formula; case; theory; remark; σ_peak (O K-edge absorption, 1st of 2 peaks) [Mb]; oxygen K-edge photoabsorption cross section at peak 2 of 2 [Mb]
a-InGaZnO4; O atom (neighbours Ga at 1.81 Å (which has 4 O), Zn at 1.93 Å (4 O), Zn at 2.00 Å (4 O)), defect-free, melt-quenched sample 7, broadened by 1 eV, energy scale aligned to the experimental peak of ZnO; r2SCAN with half a core hole; "not checked against measurements; a learned potential made the glass"; 1.14; 0.48